When LaRu2 (100) (Fd-3m) on top of LiBr (100) (Fm-3m) is calculated with r2SCAN+rVV10 (remark: this method failed a lab check: work of separation), the work of separation is 0.574 J/m².

We ran r2SCAN+rVV10 on Sn (101) (I41/amd) on top of HfSiO4 (100) (I41/amd) and found that its shortest distance across is 2.27 Å and its interface dipole is -0.350 eV.